DFT results

- AlZn deposited on amorphous Al₂O₃: r2SCAN with HSE06 band edges (remark: a learned potential made the glass; doubtful) Schottky barrier height for holes 4.58 eV